Simulation summary

hexagonal Ga2MnV3N2 (P63/mmc), double counting: following, bands: r2scan, kelvin: 600 by r2SCAN+DMFT at 600 K => magnetic ions' share of the states at the poorer edge of the gap by DMFT, taken as 0 if there is no gap or a wide band sets it 0.00 %
trigonal Ga3Rh4Fe2Ti2Li (P-3m1) by DFT (PBEsol) => energy of formation -0.64 eV/atom
hexagonal Cm2CoB3 (P6/mmm) by r2SCAN meta-GGA => density 11.78 g/cm³, energy above competing phases 241 meV/atom, cohesive energy 5.36 eV/atom, states at Fermi level 0.68 per eV per atom
tetragonal RhFeYGe2 (P4/nmm) by r2SCAN meta-GGA => bulk modulus 125 GPa
orthorhombic Ti3CSb (Cmcm) by r2SCAN+rVV10 => density 6.08 g/cm³, cohesive energy 5.85 eV/atom, states at Fermi level 0.544 per eV per atom
cubic BeK6Si8 (Pa-3) by r2SCAN meta-GGA => net moment 0.00 μB/atom
D022 MoNi3 (I4/mmm) by r2SCAN meta-GGA => density 9.77 g/cm³, cohesive energy 4.92 eV/atom, states at Fermi level 0.754 per eV per atom
TiVZn6 (Fm-3m), (100) surface by r2SCAN meta-GGA => surface energy 1.54 J/m2
monoclinic Y2Sr2S5 (P21/m) by r2SCAN meta-GGA => volume 25.6 Å³/atom
RbZnSb (P-6m2) by r2SCAN+rVV10 => net moment 0.00 μB/atom
CsCe(CO3)2 (C2/c) by HSE06 hybrid DFT => bulk modulus in HSE06 50 GPa, shear modulus in HSE06 20 GPa, Young's modulus in HSE06 53 GPa
tetragonal CoFe4B3 (I4/mcm), u: 7.1, double counting: fixed, bands: r2scan, kelvin: 600 by r2SCAN+DMFT at 600 K with U = 7.1 eV and a fixed double counting, paramagnetic => paramagnet's gap by DMFT 0.0 eV, paramagnet's largest lasting local moment along one axis by DMFT 0.59 μB, largest instantaneous local moment along one axis by DMFT 1.83 μB